Computed values

When tetragonal Pd$_{5}$SnSe$_{2}$ (I4/mmm) ((001) biaxial strain, ε = +3%) is calculated with r²SCAN+D3(BJ)-ATM, the mean atomic volume is 18.5 Å^3/atom. When tetragonal CoNi$_{4}$Al$_{5}$ (P4/mmm) is calculated with DFT (r2SCAN), the formation energy per atom is -0.64 eV per atom.